First-principles data

Q: What does PBEsol+SOC give for the chromium tungsten antimonide CrW3Sb8 (P422, #89) (remark: not the ground state; doubtful: it includes the strain energy of another functional's geometry)?
A: The alloy formation enthalpy from the I4/mcm parent compounds CrSb2 and WSb2 is -12.54 meV/atom.

Task: estimate the HSE03 result for AgCuZn2 intermetallic (P4/mmm, #123).
Answer: DOS within ~0.2 eV of E_F 0.203 states/eV per atom and Fermi velocity averaged over the Fermi surface 13.50 10⁵ m/s

Q: What does optB88-vdW give for VSeBr (P21/m, #11)?
A: The highest spin magnetic moment among all atomic sites is 1.935 μ_B.

Task: estimate the HSE06 hybrid DFT result for the yttrium ruthenium copper carbide YRu2Cu2C (P4/mmm, #123).
Answer: volume per atom 14.4 Å³ per atom